Calculated properties

PtGeS [Pca21] / PET-MAD-S 1.6 (machine-learned potential) / formation energy per atom: -0.7 eV atom⁻¹